At the DFT-HSE06 level, Ni at the Hf position (NiHf) in melt-quenched amorphous HfSiO$_{4}$ (mean over sites) (remark: this method failed its lab check; a learned potential made the glass) shows a (-/2-) thermodynamic transition level above the valence band edge of 2.01 eV, a (-/2-) thermodynamic transition level below the conduction band edge of 3.93 eV, a (2-/3-) thermodynamic transition level above the valence band edge of 5.23 eV and a (2-/3-) thermodynamic transition level below the conduction band edge of 0.71 eV.
At the DFT-HSE06 level, Fe on Sc's site in Sc2CF2 (space group P-3m1) shows a (0/-) thermodynamic transition level above the valence band edge of 1.15 eV and a (0/-) thermodynamic transition level below the conduction band edge of 0.70 eV.
According to r²SCAN with HSE06 band edges, antisite vanadium on the Mg sublattice in BiMgVO$_{5}$ (space group P2$_{1}$/c) (remark: further charges may be stable) has a (3+/2+) thermodynamic transition level above the valence band edge of 1.30 eV, a (3+/2+) thermodynamic transition level below the conduction band edge of 3.09 eV, a (2+/+) thermodynamic transition level above the valence band edge of 2.03 eV, a (2+/+) thermodynamic transition level below the conduction band edge of 2.37 eV, a (+/0) thermodynamic transition level above the valence band edge of 3.20 eV and a (+/0) thermodynamic transition level below the conduction band edge of 1.19 eV.
According to DFT-HSE06, C at the As position (CAs) in Sr$_{3}$SnAs$_{4}$ (space group Pnma) (site 8d at 0.13 0.53 0.96) (remark: further charges may be stable) has a (+/0) thermodynamic transition level above the valence band edge of 0.29 eV, a (+/0) thermodynamic transition level below the conduction band edge of 0.86 eV, a (0/-) thermodynamic transition level above the valence band edge of 0.39 eV and a (0/-) thermodynamic transition level below the conduction band edge of 0.75 eV.
At the r²SCAN with HSE06 band edges level, Cl at the O position (ClO) in K$_{2}$Pb(SO$_{4}$)$_{2}$ (space group R-3m) (site 6c at 0 0 0.33) shows a (+/0) thermodynamic transition level above the valence band edge of 2.91 eV, a (+/0) thermodynamic transition level below the conduction band edge of 3.15 eV, a (0/-) thermodynamic transition level above the valence band edge of 2.96 eV and a (0/-) thermodynamic transition level below the conduction band edge of 3.11 eV.
At the DFT-HSE06 level, vanadium at the Mg position in SrMgGe (space group Pnma) shows a (0/-) thermodynamic transition level above the valence band edge of 0.37 eV and a (0/-) thermodynamic transition level below the conduction band edge of 0.03 eV.
At the DD-RSH-CAM level, a missing N atom (VN) in Y$_{2}$ScN$_{3}$ (space group Immm) (site 4j at 0.5 0 0.16) (remark: By its imaginary polar vibration the perfect crystal would distort at 0 K, and these numbers are for the undistorted form) shows a (3+/2+) thermodynamic transition level above the valence band edge of 0.22 eV and a (3+/2+) thermodynamic transition level below the conduction band edge of 0.81 eV.
According to r²SCAN with HSE06 band edges, Nb on Hf's site in KHfS2F (space group P21/m) has a (+/0) thermodynamic transition level above the valence band edge of 1.65 eV and a (+/0) thermodynamic transition level below the conduction band edge of 1.10 eV.
According to DD-RSH-CAM, F at the Te position (FTe) in B1 PbTe has a (+/-) thermodynamic transition level above the valence band edge of 0.79 eV and a (+/-) thermodynamic transition level below the conduction band edge of 0.14 eV.
According to r²SCAN with HSE06 band edges, Sb at the Sn position (SbSn) in ZnSnF$_{6}$ (space group R-3) (remark: further charges may be stable) has a (+/-) thermodynamic transition level above the valence band edge of 5.05 eV and a (+/-) thermodynamic transition level below the conduction band edge of 1.30 eV.
According to DD-RSH-CAM, F at the S position (FS) in Cu$_{2}$CdGeSe$_{2}$S$_{2}$ (space group Fmm2) has a (+/-) thermodynamic transition level above the valence band edge of 1.36 eV and a (+/-) thermodynamic transition level below the conduction band edge of 0.23 eV.
According to DFT-HSE06, interstitial S in tetradymite (Bi2Te2S) (space group R-3m) has a (2+/0) thermodynamic transition level above the valence band edge of 0.11 eV and a (2+/0) thermodynamic transition level below the conduction band edge of 0.68 eV.
According to r²SCAN with HSE06 band edges, Nb on Zr's site in ZrW2O8 (space group P213) has a (+/0) thermodynamic transition level above the valence band edge of 3.89 eV, a (+/0) thermodynamic transition level below the conduction band edge of 1.29 eV, a (0/-) thermodynamic transition level above the valence band edge of 4.59 eV, a (0/-) thermodynamic transition level below the conduction band edge of 0.59 eV, a (-/2-) thermodynamic transition level above the valence band edge of 5.11 eV and a (-/2-) thermodynamic transition level below the conduction band edge of 0.07 eV.
At the DFT-HSE06 level, H at an interstitial site ($\mathrm{H_{i}}$) in Sb$_{2}$Se$_{3}$ (space group C2/m) shows a (+/-) thermodynamic transition level above the valence band edge of 0.65 eV and a (+/-) thermodynamic transition level below the conduction band edge of 0.18 eV.
At the DFT-HSE06 level, F at the Se position (FSe) in WMoSe$_{4}$ (space group Cmm2) (site 4e at 0 0.12 0.33) shows a (0/-) thermodynamic transition level above the valence band edge of 1.26 eV and a (0/-) thermodynamic transition level below the conduction band edge of 0.24 eV.
At the DFT-HSE06 level, Mo at the vanadium position ($\mathrm{Mo_{V}}$) in BiZn$_{2}$VO$_{6}$ (space group P-1) shows a (0/-) thermodynamic transition level above the valence band edge of 3.37 eV and a (0/-) thermodynamic transition level below the conduction band edge of 0.68 eV.
At the r²SCAN with HSE06 band edges level, a missing In atom (VIn) in InAl$_{3}$As$_{4}$ (space group P-43m) shows a (-/2-) thermodynamic transition level above the valence band edge of 1.02 eV, a (-/2-) thermodynamic transition level below the conduction band edge of 1.16 eV, a (2-/3-) thermodynamic transition level above the valence band edge of 1.35 eV and a (2-/3-) thermodynamic transition level below the conduction band edge of 0.82 eV.
At the DFT-HSE06 level, a missing P atom (VP) in ZnIn$_{2}$SnP$_{4}$ (space group I-42m) shows a (+/0) thermodynamic transition level above the valence band edge of 0.83 eV, a (+/0) thermodynamic transition level below the conduction band edge of 0.63 eV, a (0/-) thermodynamic transition level above the valence band edge of 0.87 eV and a (0/-) thermodynamic transition level below the conduction band edge of 0.59 eV.
According to r²SCAN with HSE06 band edges, C at the O position ($\mathrm{C_{O}}$) in beta-AgVO$_{3}$ (space group Cm) (site 2a at 0.43 0 0.85) has a (4+/3+) thermodynamic transition level above the valence band edge of 0.68 eV, a (2+/+) thermodynamic transition level above the valence band edge of 1.60 eV and a (2+/+) thermodynamic transition level below the conduction band edge of 1.25 eV.
According to r²SCAN with HSE06 band edges, Nb on W's site in Zn2WO4 (space group C2/c) has a (0/-) thermodynamic transition level above the valence band edge of 0.02 eV and a (0/-) thermodynamic transition level below the conduction band edge of 1.85 eV.
At the r²SCAN with HSE06 band edges level, Cl at the O position (ClO) in B-Nb$_{2}$O$_{5}$ (space group C2/c) (site 8f at 0.11 0.45 0.97) (remark: further charges may be stable) shows a (+/0) thermodynamic transition level above the valence band edge of 3.52 eV and a (+/0) thermodynamic transition level below the conduction band edge of 0.55 eV.
According to DFT-HSE06, a missing Ga atom (VGa) in luzonite-type InGa$_{3}$As$_{4}$ (remark: further charges may be stable) has a (+/2-) thermodynamic transition level above the valence band edge of 0.61 eV, a (+/2-) thermodynamic transition level below the conduction band edge of 0.38 eV, a (2-/3-) thermodynamic transition level above the valence band edge of 0.66 eV and a (2-/3-) thermodynamic transition level below the conduction band edge of 0.34 eV.
According to DFT-HSE06, a Sb interstitial ($\mathrm{Sb_{i}}$) in zinc-blende InSb has a (+/0) thermodynamic transition level above the valence band edge of 0.21 eV and a (+/0) thermodynamic transition level below the conduction band edge of 0.15 eV.
According to r²SCAN with HSE06 band edges, Gd at the Mg position (GdMg) in antifluorite Mg$_{2}$Si (remark: further charges may be stable; 4f levels left out) has a (+/0) thermodynamic transition level above the valence band edge of 0.55 eV and a (+/0) thermodynamic transition level below the conduction band edge of 0.01 eV.